BaCuInF7 (space group #15) / r2SCAN / highest lattice vibrational frequency: 565 cm-1 / ω_LO,max at Γ: 564 cm-1 / centroid of the phonon DOS: 242 cm-1 / Debye temperature from the first moment of the phonon density of states: 465 K / width of the largest phonon bandgap: 22 cm-1 / vibrational zero-point energy: 45.1 meV atom⁻¹
ZnBeS2 (space group Cm) / r2SCAN / second-order elastic constant C11: 172 GPa / second-order elastic constant C12: 38.1 GPa / second-order elastic constant C13: 52.4 GPa / second-order elastic constant C22: 158 GPa / second-order elastic constant C23: 59.9 GPa / second-order elastic constant C33: 156 GPa
cupric phosphate (Cu3(PO4)2) (space group #2), at T = 600 K / r2SCAN / phonon thermal conductivity (κ_ph): 2.8 W/(m K) / isotopically pure lattice thermal conductivity: 2.8 W/(m K) / lattice thermal conductivity κ_L for 100 nm grains: 2.4 W/(m K) / thermal diffusivity of the lattice: 0.84 mm²/s / volumetric heat capacity at constant volume: 3.32 MJ/(m³ K) / heat-capacity-weighted anharmonic phonon linewidth as a percentage of frequency: 4.4
Ca3Te2Se (space group #71) / r2SCAN and r2SCAN+rVV10 / highest longitudinal-optic (LO) polar mode frequency: 242 cm-1
SrCaAuSb (space group #216) / r2SCAN+rVV10 and r2SCAN / maximum longitudinal piezoelectric stress coefficient: 0.05 C/m² / maximum longitudinal piezoelectric strain coefficient: 1.4 pC/N / largest piezoelectric shear constant d: 2.4 pC/N / magnitude of the hydrostatic piezoelectric coefficient d_h: 0.0 pC/N / maximum longitudinal g coefficient: 4.4 mV m/N / maximum k_t²: 0.0 %
Ba7Ge(BO3)6 (space group #148) / r2SCAN / specific isochoric heat capacity c_v at T = 298 K: 0.398 J/g·K
Sn2OF2 (space group C2/m), holes / r2SCAN+SOC / Seebeck coefficient α for a doping density of 1e+18/cm³ at 300 K: 639 μV K⁻¹ / Seebeck coefficient α for a doping density of 1e+19/cm³ at 300 K: 441 μV K⁻¹ / Seebeck coefficient α for a doping density of 1e+20/cm³ at 300 K: 245 μV K⁻¹ / Seebeck coefficient α for a doping density of 1e+21/cm³ at 300 K: 75 μV K⁻¹
Hf2Ni2GaSb (space group #122) / HSE06+SOC / S_undoped(300 K): -311 μV K⁻¹ / S_undoped(600 K): -170 μV K⁻¹ / S_undoped(900 K): -133 μV K⁻¹
Nd2HgO4 (space group #12), at T = 300 K / r2SCAN / median phonon MFP for thermal transport: 79 nm / median v_g of heat-carrying phonons: 2.2 km s⁻¹ / median heat-carrier lifetime: 33 ps
RbTmO2 (space group R-3m), at 300 K / r2SCAN / 50% quantile of the κ_L-weighted phonon frequency distribution for a 100 nm grain size: 95 cm-1 / 90% quantile of the κ_L-weighted phonon frequency distribution for a 100 nm grain size: 172 cm-1
BaGeTeO6 (space group P-6c2), holes / r2SCAN+SOC / Seebeck coefficient α for a doping density of 1e+18/cm³ at 300 K: 672 μV K⁻¹ / Seebeck coefficient α for a doping density of 1e+19/cm³ at 300 K: 474 μV K⁻¹ / Seebeck coefficient α for a doping density of 1e+20/cm³ at 300 K: 284 μV K⁻¹ / Seebeck coefficient α for a doping density of 1e+21/cm³ at 300 K: 132 μV K⁻¹
C12H8O14Sr2 (space group #2), conduction electrons / HSE06+SOC (remark: The electrons are so heavy that they may hop rather than move in bands, which the calculation assumes) / Seebeck coefficient α for a doping density of 1e+18/cm³ at 900 K: -734 μV K⁻¹ / Seebeck coefficient α for a doping density of 1e+19/cm³ at 900 K: -535 μV K⁻¹ / Seebeck coefficient α for a doping density of 1e+20/cm³ at 900 K: -335 μV K⁻¹ / Seebeck coefficient α for a doping density of 1e+21/cm³ at 900 K: -121 μV K⁻¹
CoScTe (space group #216), at T = 300 K / r2SCAN / cubic-to-harmonic force ratio in percent at classical thermal displacements: 14 / % of heat-carrying phonon scattering from 4ph processes: 5 / coherence contribution to lattice thermal conductivity in percent: 0.00
Sn5Se7 (space group C2/m) / r2SCAN+rVV10 / Sn–Se nearest-neighbor distance: 2.69 Å
tetragonal lutetium digermanate / r2SCAN / average vibrational frequency of the lutetium atoms: 137 cm-1 / average vibrational frequency of the germanium atoms: 305 cm-1 / average vibrational frequency of the oxygen atoms: 464 cm-1
strontium metagermanate (SrGeO3) (space group #221) / r2SCAN / specific isochoric heat capacity c_v at T = 298 K: 0.475 J/g·K